Simulation summary

We ran r²SCAN on Mg2NiSi (11-20) (space group P63/mmc, no. 194) (10.2 Å thick layer) and found that its surface formation energy is 1.16 J/m2. We ran vdW-DF3-opt1 on CsSnFBr2 (010) (space group P21/m, no. 11) (10.9 Å thick layer) (remark: doubtful: it includes the strain energy of another functional's geometry) and found that its surface formation energy is 0.30 J/m2.